aqueous ligand substitution [Ga(H2O)6]³⁺ + C2H7NO → [Ga(C2H7NO)(H2O)4]³⁺ + 2 H2O, ligand, in any protonation state: ethanolamine by PBE0-D3(BJ)/SMD//B3LYP-D4 with 12 explicit outer waters (remark: the same calculation in ωB97M-V/SMD missed its lab check; the method's mean absolute error on like measurements is 2.2 log units) → lg K for complex formation at 25 °C 7.9
substitution of C7H6N2 for H2O in aqueous [Ni(H2O)6]²⁺ to form [Ni(C7H6N2)(H2O)5]²⁺, ligand, in any protonation state: benzimidazole by ωB97M-V/SMD//B3LYP-D4 with no outer waters (remark: this method missed its lab check; the method's mean absolute error on like measurements is 8.1 log units) → lg K for complex formation at 25 °C 3.7, standard Gibbs free energy of reaction at 25 °C -21.0 kJ mol⁻¹
displacement of H2O from neutral [AuI(H2O)] by I⁻ in water to give the [AuI2]⁻ anion by ωB97M-V/SMD//B3LYP-D4 with 12 explicit outer waters plus a DLPNO-CCSD(T) correction found without them (remark: the same calculation in ωB97M-V/SMD missed its lab check; the method's mean absolute error on like measurements is 2.3 log units) → lg K for complex formation at 25 °C 11.7
the aqueous equilibrium [Cr(NH3)(H2O)5]³⁺ + NH3 ⇌ [Cr(NH3)2(H2O)4]³⁺ + H2O by ωB97M-V/SMD//B3LYP-D4 with 12 explicit outer waters (remark: this method missed its lab check; the method's mean absolute error on like measurements is 1.8 log units) → lg K for complex formation at 25 °C 4.1, standard Gibbs free energy of reaction at 25 °C -23.5 kJ mol⁻¹
formation of the neutral aqueous complex [CrCl3(H2O)3] from [CrCl2(H2O)4]⁺ and Cl⁻ with release of H2O by PBE0-D3(BJ)/SMD//B3LYP-D4 with no outer waters (remark: the same calculation in ωB97M-V/SMD missed its lab check; the method's mean absolute error on like measurements is 8.8 log units) → lg K for complex formation at 25 °C 8.8
displacement of one H2O from [Co(H2O)6]²⁺(aq) by C2F3O2⁻(aq) to form [Co(C2F3O2)(H2O)5]⁺(aq), ligand, in any protonation state: trifluoroacetate by ωB97M-V/SMD//B3LYP-D4 with 12 explicit outer waters (remark: this method missed its lab check; the method's mean absolute error on like measurements is 1.8 log units) → lg K for complex formation at 25 °C 1.4, standard Gibbs free energy of reaction at 25 °C -7.7 kJ mol⁻¹
complex formation step C2H6O2 + [In(H2O)6]³⁺ ⇌ [In(C2H6O2)(H2O)5]³⁺ + H2O in aqueous medium, ligand, in any protonation state: ethylene glycol by PBE0-D3(BJ)/SMD//B3LYP-D4 with 12 explicit outer waters (remark: the same calculation in ωB97M-V/SMD missed its lab check; the method's mean absolute error on like measurements is 2.2 log units; a species may have a lower form) → lg K for complex formation at 25 °C -0.9
formation of the neutral aqueous complex [NiCl2(H2O)4] from [NiCl(H2O)5]⁺ and Cl⁻ with release of H2O by ωB97M-V/C-PCM//B3LYP-D4 with no outer waters (remark: the same calculation in ωB97M-V/SMD missed its lab check) → lg K for complex formation at 25 °C 4.0
reaction [Fe(H2O)6]²⁺ + C2H7NO ⇌ [Fe(C2H7NO)(H2O)4]²⁺ + 2 H2O in aqueous solution, ligand, in any protonation state: ethanolamine by ωB97M-V/C-PCM//B3LYP-D4 with no outer waters (remark: the same calculation in ωB97M-V/SMD missed its lab check) → lg K for complex formation at 25 °C 6.9
the aqueous equilibrium [Ru(C3H2O4)(H2O)4]⁺ + C3H2O4²⁻ ⇌ [Ru(C3H2O4)2(H2O)2]⁻ + 2 H2O, ligand, in any protonation state: malonate by ωB97M-V/SMD//B3LYP-D4 with 12 explicit outer waters (remark: this method missed its lab check; the method's mean absolute error on like measurements is 1.8 log units) → lg K for complex formation at 25 °C 6.4, standard Gibbs free energy of reaction at 25 °C -36.3 kJ mol⁻¹
displacement of H2O from neutral [VF3(H2O)3] by F⁻ in water to give the [VF4(H2O)2]⁻ anion by PBE0-D3(BJ)/SMD//B3LYP-D4 with 12 explicit outer waters (remark: the same calculation in ωB97M-V/SMD missed its lab check; the method's mean absolute error on like measurements is 2.2 log units) → lg K for complex formation at 25 °C 1.5
formation of the neutral aqueous complex [CdF2(H2O)4] from [CdF(H2O)5]⁺ and F⁻ with release of H2O by DLPNO-CCSD(T)/CBS//B3LYP-D4 plus ωB97M-V/SMD solvation with no outer waters (remark: the same calculation in ωB97M-V/SMD missed its lab check; the method's mean absolute error on like measurements is 9.5 log units) → lg K for complex formation at 25 °C 10.4
formation of the neutral aqueous complex [CuI(H2O)3] from [Cu(H2O)4]⁺ and I⁻ with release of H2O by ωB97M-V/SMD//B3LYP-D4 with 12 explicit outer waters plus a DLPNO-CCSD(T) correction found without them (remark: the same calculation in ωB97M-V/SMD missed its lab check; the method's mean absolute error on like measurements is 2.3 log units) → lg K for complex formation at 25 °C 6.1
the aqueous equilibrium [Sn(H2O)5]²⁺ + C3H2O4²⁻ ⇌ [Sn(C3H2O4)(H2O)2] + 3 H2O, ligand, in any protonation state: malonate by ωB97M-V/SMD//B3LYP-D4 with 12 explicit outer waters (remark: this method missed its lab check; the method's mean absolute error on like measurements is 1.8 log units) → lg K for complex formation at 25 °C 4.7, standard Gibbs free energy of reaction at 25 °C -26.7 kJ mol⁻¹
ligand substitution [Co(CH2N5)(H2O)5]⁺ + CH2N5⁻ → [Co(CH2N5)2(H2O)4] + H2O in aqueous solution, ligand, in any protonation state: 5-aminotetrazolate by PBE0-D3(BJ)/SMD//B3LYP-D4 with 12 explicit outer waters (remark: the same calculation in ωB97M-V/SMD missed its lab check; the method's mean absolute error on like measurements is 2.2 log units) → lg K for complex formation at 25 °C -0.3
the aqueous equilibrium [Au(H2O)2]⁺ + SO4²⁻ ⇌ [Au(SO4)(H2O)]⁻ + H2O, ligand, in any protonation state: sulfate by r²SCAN-D4/SMD//B3LYP-D4 with no outer waters (remark: the same calculation in ωB97M-V/SMD missed its lab check; the method's mean absolute error on like measurements is 8.8 log units) → lg K for complex formation at 25 °C 11.1
substitution of C3H4N2 for H2O in aqueous [Pd(H2O)4]²⁺ to form [Pd(C3H4N2)(H2O)3]²⁺, ligand, in any protonation state: pyrazole by r²SCAN-D4/SMD//B3LYP-D4 with 12 explicit outer waters (remark: the same calculation in ωB97M-V/SMD missed its lab check; the method's mean absolute error on like measurements is 1.9 log units; a structure keeps a stray imaginary mode) → lg K for complex formation at 25 °C 9.6
substitution of C3H4N2 for H2O in aqueous [Pt(H2O)4]²⁺ to form [Pt(C3H4N2)(H2O)3]²⁺, ligand, in any protonation state: imidazole by ωB97M-V/SMD//B3LYP-D4 with no outer waters (remark: this method missed its lab check; the method's mean absolute error on like measurements is 8.1 log units) → lg K for complex formation at 25 °C 15.3, standard Gibbs free energy of reaction at 25 °C -87.5 kJ mol⁻¹
aqueous equilibrium [Cu(C3H2O4)(H2O)2]⁻ + C3H2O4²⁻ ⇌ [Cu(C3H2O4)2(H2O)]³⁻ + H2O, ligand, in any protonation state: malonate by LC-ωPBE-D3(BJ)/SMD//B3LYP-D4 with no outer waters (remark: the same calculation in ωB97M-V/SMD missed its lab check; the method's mean absolute error on like measurements is 8.8 log units) → lg K for complex formation at 25 °C 3.8
displacement of one H2O from [Y(HO2)(H2O)6]²⁺(aq) by HO2⁻(aq) to form [Y(HO2)2(H2O)5]⁺(aq), ligand, in any protonation state: peroxide by ωB97M-V/SMD//B3LYP-D4 with 12 explicit outer waters (remark: this method missed its lab check; the method's mean absolute error on like measurements is 1.8 log units) → lg K for complex formation at 25 °C 4.4, standard Gibbs free energy of reaction at 25 °C -25.3 kJ mol⁻¹
the aqueous equilibrium [SbCl5(H2O)] + Cl⁻ ⇌ [SbCl6]⁻ + H2O by LC-ωPBE-D3(BJ)/SMD//B3LYP-D4 with no outer waters (remark: the same calculation in ωB97M-V/SMD missed its lab check; the method's mean absolute error on like measurements is 8.8 log units) → lg K for complex formation at 25 °C 14.8
reaction [BiCl4(H2O)2]⁻ + Cl⁻ ⇌ [BiCl5(H2O)]²⁻ + H2O in aqueous solution by PBE0-D3(BJ)/SMD//B3LYP-D4 with 12 explicit outer waters (remark: the same calculation in ωB97M-V/SMD missed its lab check; the method's mean absolute error on like measurements is 2.2 log units; a species may have a lower form) → lg K for complex formation at 25 °C -1.5
complex formation step C7H6N2 + [In(H2O)6]³⁺ ⇌ [In(C7H6N2)(H2O)5]³⁺ + H2O in aqueous medium, ligand, in any protonation state: benzimidazole by r²SCAN-D4/SMD//B3LYP-D4 with no outer waters (remark: the same calculation in ωB97M-V/SMD missed its lab check; the method's mean absolute error on like measurements is 8.8 log units) → lg K for complex formation at 25 °C 4.5
displacement of one H2O from [Zn(H2O)6]²⁺(aq) by CH3O3S⁻(aq) to form [Zn(CH3O3S)(H2O)5]⁺(aq), ligand, in any protonation state: methanesulfonate by r²SCAN-D4/SMD//B3LYP-D4 with no outer waters (remark: the same calculation in ωB97M-V/SMD missed its lab check; the method's mean absolute error on like measurements is 8.8 log units) → lg K for complex formation at 25 °C 1.9